When the titanium nitride TiN (+3% [001] uniaxial strain) is calculated with GFN1-xTB (tight binding), the E(ε) − E(0) is 7.041 meV per atom and the uniaxial stress (+ tensile, − compressive) is 7.148 GPa.

When MgCdZnS3 [P3m1] (+2.4% biaxial strain in the (0001) plane) is calculated with PET-OMat-S+D3(BJ) (machine-learned potential), the E(ε) − E(0) is 8.505 meV per atom and the half-trace of the in-plane stress tensor (compression negative) is 2.487 GPa.

When AlC4SiTi6 [P-6m2] (+3% biaxial strain parallel to (0001), zero out-of-plane strain) is calculated with PBEsol, the E(ε) − E(0) is 29.46 meV per atom and the half-trace of the in-plane stress tensor (compression negative) is 12.29 GPa.

When Ag2MgS4Si [I-4] (+4.5% biaxial strain parallel to (001), zero out-of-plane strain) is calculated with SevenNet-0 (machine-learned potential), the E(ε) − E(0) is 28.43 meV per atom and the half-trace of the in-plane stress tensor (compression negative) is 4.137 GPa.